Calculations on HBr adsorbed on bare tetragonal SrTiO3(001), SrO-ended (coverage 0.83 per nm², reacted: split into Br (on Sr) and H (on O), 1 Br-H bond opened) with HSE06-D3//r2SCAN+rVV10 (remark: not checked against measurements; the real surface's reconstruction is left out; other products may be lower) yield a reactive adsorption energy E_ads vs. gas-phase adsorbate (more negative = stronger binding) of -3.05 eV.
Calculations on the band of the As-H stretch of AsH2 bonded to Si (the higher in wavenumber of 2 such; one mode per cell) at the reacting site after the step AsH3(g) → AsH2* + H* (at the two atoms of one dimer (bare Si and bare C)) on clean Si(001)-2×1 (2.4 nm² cell) with rev-vdW-DF2 (remark: not checked against measurements; the product may have lower forms) yield an infrared intensity per cell for polarization perpendicular to the surface of 0.8 km/mol.
Calculations on SiH3CH3* → SiH2CH3* + H* on CoSi(100) (Co/Si-terminated) with 2.6 nm⁻² of preadsorbed acetylacetonate (1.56 nm² cell, acac: acetylacetonate) with rev-vdW-DF2 yield a TS Si···H distance (bond cleavage) of 2.13 angstrom, a magnitude of the TS imaginary frequency with the slab atoms held fixed of 385 cm-1, a total net Bader charge of the adsorbed species in the TS geometry of -0.08 e and a ΔE_ZPE‡ for the forward reaction of -0.07 eV.
Calculations on the reaction Hf(NMe2)2* + 2 F* → Hf vacancy + HfF2(NMe2)2(g) at a top Hf atom (originally bonded to 6 F; already out on the surface, 6.3 Å from its lattice site) on F-covered monoclinic HfO2(-111), 18.3 F atoms/nm² (in a rebuilt form of the surface, 1.31 nm² cell) with r2SCAN+rVV10 (remark: not checked against measurements; includes a rearrangement of the surface; the surface has many rebuilt forms, and lower ones may exist; the surface is metastable, as it has a lower form) yield an E_des(etch product) of 3.10 eV.